Computed values

formula, symmetry, system, theory, remark, result
AlGa3InP5, R3m, -, r2SCAN, without LO-TO splitting, highest zone-center phonon frequency 453 cm-1
MoSi, P213, -, PBEsol+SOC, -, computed band gap 0.00 eV
Au2F8LiNa, C2/m, -, TASK, doubtful, mean electron effective mass 1.78 m_e
Cd4ZnSTe4, R3m, -, PBEsol, -, elastic constant C33 78.03 GPa; elastic constant C44 13.68 GPa; Poisson's ratio (Hill average) 0.342; longitudinal speed of sound in a polycrystal 3.417 km/s; transverse speed of sound in a polycrystal 1.674 km/s; elastic Debye temperature 178.4 K
cadmium germanium nitride, I-42d, -, r2SCAN+D3(BJ), doubtful: it includes the strain energy of another functional's geometry, formation energy -0.13 eV/atom
TiTa2W, C2, -, PBEsol, -, volume 16.7 Å³/atom
GeH6Rb2Si, Pm, -, N12, -, volume 18.6 Å³/atom
La2MgNZn, P4/mmm, at 3 GPa, rMS-RPBEl, -, volume 21.9 Å³/atom
Cd2MgS2Te, I-4m2, -, DD-PBE0, -, computed smallest direct gap 2.037 eV
LiNaSc2Se4, I-4, -, PBEsol, -, computed smallest direct gap 2.692 eV
Al5N4As, I-4m2, -, r2SCAN, -, lattice constant a 3.253 Å; lattice constant c 23.20 Å; density 3.597 g/cm³; mean distance to the nearest neighbour 1.964 Å
Ag5Ti, P4/mmm, at the lattice parameters of HfAg5, PBEsol+SOC, -, computed band gap 0.00 eV
BiI2O2Sc, P4mm, -, SevenNet-l3i5+D3(BJ) (machine-learned potential), -, shear modulus (Hill average) 14.70 GPa; Young's modulus (Hill average) 38.77 GPa; elastic constant C11 110.1 GPa; elastic constant C12 43.80 GPa; elastic constant C13 13.79 GPa; elastic constant C33 31.45 GPa
ordered AlAs0.25Sb0.75, P-4m2, -, TM, -, volume 27.3 Å³/atom
FeNiCo2Ge8, Immm, -, LDA, doubtful: it includes the strain energy of another functional's geometry, energy of mixing from FeCoGe4 and NiCoGe4 in the Cmmm structure 3.369 meV/atom
Mg2Sc6FeCo3, I4mm, -, PET-OMat-S (machine-learned potential), -, volume 18.1 Å³/atom